Simulation summary

At the HSE06 level, nitratine (NaNO3) (R-3c) shows a calculated energy gap of 5.2 eV.